Calculated properties

Q: What does PBE+D3(BJ) give for TiHf2Se4Te2 (space group P3m1, trigonal)?
A: The cell volume per atom is 24.5 Å³/atom.

Task: estimate the DFT (PBE) result for aluminum trifluoride (space group Pm-3m, cubic) (remark: without LO-TO splitting).
Answer: highest Γ-point phonon frequency 627 cm^-1

Task: estimate the hybrid DFT (HSE06) result for TiZrBa2O6 (space group P4/mmm, tetragonal) (under biaxial strain of -2.4% in the (001) plane) (remark: doubtful: it includes the strain energy of another functional's geometry).
Answer: E(ε) − E(0) 24.96 meV atom⁻¹

Task: estimate the DFT (LDA) result for CdZn5Te6 (space group P3m1).
Answer: ρ 5.979 g/cc, mean nearest-neighbor separation 2.611 Å, unit cell dimension a 4.270 Å, cell length c 21.19 Å and average distance from the Te site to its 4 nearest neighbors 2.628 Å